Calculated properties

compound & case & method & remark & stable charge state q at E$_{F}$ = E$_{V}$ (amorphous InGaZnO$_{4}$) [e] & thermodynamically stable charge state for E$_{F}$ at the a-InGaZnO$_{4}$ CBM [e] \\
\hline
oxygen vacancy (V_O) close to the interface between amorphous Al$_{2}$O$_{3}$ and amorphous InGaZnO$_{4}$ & 0.2 Å into the amorphous InGaZnO4 from interface 1 & TASK & one site in one model; shallow levels aren't counted; a lower structure may be missing & 2 & 0.00 \\
an O vacancy with added 2 H near the interface of amorphous SiO2 on amorphous InGaZnO4 (model 2) & 5.7 Å into the amorphous SiO2 from interface 2 & HISS & one site in one model; shallow levels aren't counted; the passivant doesn't stay bonded at the defect; includes a wider rearrangement of the stack & 4 & 0.00 \\
Si on Hf's site near the interface of amorphous HfO2 on amorphous InGaZnO4 & 2.5 Å into the amorphous HfO2 from interface 2, at a site bonded to 6 O & HISS & one site in one model; shallow levels aren't counted; includes a wider rearrangement of the stack & 2 & 0.00 \\